- GeO₂/Ge(001) stack (structure 2), Ge atom (bonded to 3 Ge at 2.55 to 2.64 Å; 0.0 Å from the defect's centre; 0.3 Å into the amorphous GeO2 from the interface) at a Ge dangling bond (backed by three Ge) (charge -1; 0.3 Å into the amorphous GeO2 from the interface) in a stack: r²SCAN ΔSCF on HSE06 geometries (remark: atoms' shifts narrowly missed their lab check; one small model of the interface) defect-induced shift in the Ge 2p binding energy of the same atom -1.00 eV